First-principles data

Crystal & Space group & Method & Result \\
\hline
La8GeP5 & I-4, no. 82 & r2SCAN+rVV10 & resistivity–mean free path product along the worst axis 27.8 ×10⁻¹⁶ Ω m²; spin polarisation of the current -3 % \\
La2AuAl7 & P4mm, no. 99 & r2SCAN meta-GGA & resistivity–mean free path product along the worst axis 50.0 ×10⁻¹⁶ Ω m² \\
Ti3V3Sn2 & Pmm2 & r2SCAN meta-GGA & resistivity–mean free path product along the worst axis 38.6 ×10⁻¹⁶ Ω m² \\
Ca3YPd4 & P4/mmm & r2SCAN meta-GGA & resistivity–mean free path product along the worst axis 21.9 ×10⁻¹⁶ Ω m² \\
YbMnSi & Pnma, no. 62 & r2SCAN meta-GGA & resistivity–mean free path product along the worst axis 62.4 ×10⁻¹⁶ Ω m² \\
Sr2Au4InSn3 & P-4m2 & r2SCAN meta-GGA & resistivity–mean free path product along the worst axis 21.9 ×10⁻¹⁶ Ω m² \\
CaCu2ZnGa & Imm2 & r2SCAN meta-GGA & resistivity–mean free path product along the worst axis 14.7 ×10⁻¹⁶ Ω m² \\
SrCaSi2 & Amm2, no. 38 & r2SCAN meta-GGA & resistivity–mean free path product along the worst axis 63.7 ×10⁻¹⁶ Ω m² \\
Ni4ZnGa3 & P4/mmm, no. 123 & r2SCAN meta-GGA & resistivity–mean free path product along the worst axis 7.58 ×10⁻¹⁶ Ω m² \\
Ca4Zn3Al & R-3m, no. 166 & r2SCAN meta-GGA & resistivity–mean free path product along the worst axis 11.5 ×10⁻¹⁶ Ω m² \\
ZrVIr & Amm2, no. 38 & r2SCAN meta-GGA & resistivity–mean free path product along the worst axis 31.4 ×10⁻¹⁶ Ω m² \\
Zr2TiNiPd3As4 & Pm, no. 6 & r2SCAN meta-GGA & resistivity–mean free path product along the worst axis 315 ×10⁻¹⁶ Ω m² \\